amorphous phase of In-Ga-Zn-O with 4:2:3 cation stoichiometry, In atom (bonded to 5 O; 3.54 Å from the defect) at an O vacancy (charge 0; the missing O was bonded to 1 In, 1 Ga and 1 Zn; nearest metals Ga at 1.7 Å, Zn at 1.9 Å, In at 2.4 Å, Zn at 3.0 Å and Zn at 3.5 Å) | LAK on r2SCAN geometries (remark: such values missed their lab check, which had only other elements; a learned potential made the glass) | ¹¹⁵In quadrupole coupling C_Q (eQV_zz/h): -161 MHz